First-principles data

decomposition of surface-bound CF3CO to surface-bound CCF3 and oxygen adatom on Ir(100) by harmonic transition-state theory on r2SCAN+rVV10//rev-vdW-DF2 (remark: the same calculation in rev-vdW-DF2 missed its lab check on barriers) => log10 of the forward rate constant in s⁻¹ (200 °C) 6.1, log10 of the forward rate constant in s⁻¹ (300 °C) 7.3, log10 of the forward rate constant in s⁻¹ (400 °C) 8.2, log10 of the backward rate constant in s⁻¹ (300 °C, per site at unit coverages) 3.9
bond-breaking step HCOOH* → CHOH* + oxygen adatom on molybdenum (110) with a preadsorbed CO density of 10.7 nm⁻², supercell area of 1.12 nm² by harmonic transition-state theory on optB88-vdW//rev-vdW-DF2 (remark: the same calculation in rev-vdW-DF2 missed its lab check on clean surfaces' barriers) => log10 of the forward rate constant in s⁻¹ (200 °C) 4.7, log10 of the forward rate constant in s⁻¹ (300 °C) 6.1, log10 of the forward rate constant in s⁻¹ (400 °C) 7.1, log10 of the backward rate constant in s⁻¹ (300 °C, per site at unit coverages) 1.9
hydrogen loss from adsorbed cyclo[CH2CH2CH2CH2CH2CH2CH2CH2] forming cyclo[CH2CH2CH2CH2CH2CH2CH2CH]* and H* on Al/Cu-terminated θ-CuAl2(101) by harmonic transition-state theory on optB88-vdW//rev-vdW-DF2 (remark: the same calculation in rev-vdW-DF2 missed its lab check on barriers) => log10 of the forward rate constant in s⁻¹ (200 °C) -3.2, log10 of the forward rate constant in s⁻¹ (300 °C) -0.5, log10 of the forward rate constant in s⁻¹ (400 °C) 1.4, log10 of the backward rate constant in s⁻¹ (300 °C, per site at unit coverages) 1.1, log10 of the reaction probability per collision from the gas (300 °C) -11.6
reaction chd* → cyclo[CH2CHCHCHCHCH]* + H* on Ru(0001) precovered with 3.1 Me-amd per nm², 1.59 nm² cell, Me-amd: N,N'-dimethylacetamidinate, chd: 1,3-cyclohexadiene by harmonic transition-state theory on RPBE//rev-vdW-DF2 (remark: may be too fast, as any rise to the separated fragments isn't counted; the reactant is unbound in this method, so this means little) => log10 of the forward rate constant in s⁻¹ (200 °C) -23.9, log10 of the forward rate constant in s⁻¹ (300 °C) -18.0, log10 of the forward rate constant in s⁻¹ (400 °C) -13.9
I loss from SiF2I2* to give SiF2I* and I* on the Si-terminated (10-11) facet of hexagonal-phase MoSi2 by harmonic transition-state theory on rev-vdW-DF2 (remark: this method missed its lab check on barriers) => log10 of the forward rate constant in s⁻¹ (200 °C) 8.6, log10 of the forward rate constant in s⁻¹ (300 °C) 9.3, log10 of the forward rate constant in s⁻¹ (400 °C) 9.7, log10 of the reaction probability per collision from the gas (300 °C) -3.4
reaction HfCp2Cl2* → HfCp2Cl* + Cl* on Si-terminated HfSi(210) (axes b < c < a) by harmonic transition-state theory on r2SCAN+rVV10//rev-vdW-DF2 (remark: the same calculation in rev-vdW-DF2 missed its lab check on barriers) => log10 of the forward rate constant in s⁻¹ (200 °C) 11.3, log10 of the forward rate constant in s⁻¹ (300 °C) 11.5, log10 of the forward rate constant in s⁻¹ (400 °C) 11.6, log10 of the backward rate constant in s⁻¹ (300 °C, per site at unit coverages) 11.6, log10 of the reaction probability per collision from the gas (300 °C) 0.0
reaction Zr(N(CH3)2)2* + H* → Zr(N(CH3)2)* + HN(CH3)2* on Al-terminated D023-ZrAl3(110) by harmonic transition-state theory on RPBE//rev-vdW-DF2 (remark: the saddle is only one stage's, and another may be higher; DFT didn't follow the whole path) => log10 of the forward rate constant in s⁻¹ (200 °C, per site at unit coverages) 2.1, log10 of the forward rate constant in s⁻¹ (300 °C, per site at unit coverages) 4.2, log10 of the forward rate constant in s⁻¹ (400 °C, per site at unit coverages) 5.7, log10 of the backward rate constant in s⁻¹ (300 °C, per site at unit coverages) 5.6
HfNF2* dissociation to HfF2* and N* on HfN(100) with mixed Hf/N termination by harmonic transition-state theory on optB88-vdW//rev-vdW-DF2 (remark: the same calculation in rev-vdW-DF2 missed its lab check on barriers; the saddle has no imaginary mode on a rigid slab; a much lower path may exist) => log10 of the forward rate constant in s⁻¹ (200 °C) -16.4, log10 of the forward rate constant in s⁻¹ (300 °C) -11.2, log10 of the forward rate constant in s⁻¹ (400 °C) -7.5, log10 of the backward rate constant in s⁻¹ (300 °C, per site at unit coverages) 7.5
breakdown of Zn(C2H5)2* into Zn(C2H5)* and C2H5* on an Rh(111) surface carrying a preadsorbed Zn layer of 15.9 atoms per nm², supercell area of 1.01 nm² by harmonic transition-state theory on rev-vdW-DF2 (remark: this method missed its lab check on clean surfaces' barriers; may be too fast, as any rise to the separated fragments isn't counted) => log10 of the forward rate constant in s⁻¹ (200 °C) 9.9, log10 of the forward rate constant in s⁻¹ (300 °C) 10.3, log10 of the forward rate constant in s⁻¹ (400 °C) 10.5, log10 of the reaction probability per collision from the gas (300 °C) -2.1
the reaction SiH2Cl2* → SiH2Cl* + Cl* on Ru/Si-terminated CsCl-type RuSi(110) precovered with 7.2 Cl per nm², 0.97 nm² cell by harmonic transition-state theory on r2SCAN+rVV10//rev-vdW-DF2 (remark: the same calculation in rev-vdW-DF2 missed its lab check on clean surfaces' barriers; the layer rearranges into a higher form than its reference, and a lower one may exist; the saddle has no imaginary mode on a rigid slab; the surface itself rearranges; the saddle is mainly another motion than the bond's breaking) => log10 of the forward rate constant in s⁻¹ (200 °C) 3.0, log10 of the forward rate constant in s⁻¹ (300 °C) 4.7, log10 of the forward rate constant in s⁻¹ (400 °C) 5.9
decomposition of surface-bound CCHCHCHCO to surface-bound CCHCHCHC and oxygen adatom on Pt(111) by harmonic transition-state theory on rev-vdW-DF2 (remark: this method missed its lab check on barriers) => log10 of the forward rate constant in s⁻¹ (200 °C) -10.4, log10 of the forward rate constant in s⁻¹ (300 °C) -6.3, log10 of the forward rate constant in s⁻¹ (400 °C) -3.4, log10 of the backward rate constant in s⁻¹ (300 °C, per site at unit coverages) -1.5
SiCl(CH3)3(a) → SiCl(CH3)2(a) + CH3(a) on the tungsten (110) surface by harmonic transition-state theory on r2SCAN+rVV10//rev-vdW-DF2 (remark: the same calculation in rev-vdW-DF2 missed its lab check on barriers; the path may rise further; a lower path, on which other bonds change too, may exist; only an estimate, as no saddle converged; further bonds break past the saddle) => log10 of the forward rate constant in s⁻¹ (200 °C) 5.0, log10 of the forward rate constant in s⁻¹ (300 °C) 6.1, log10 of the forward rate constant in s⁻¹ (400 °C) 6.9, log10 of the backward rate constant in s⁻¹ (300 °C, per site at unit coverages) -6.8, log10 of the reaction probability per collision from the gas (300 °C) -3.2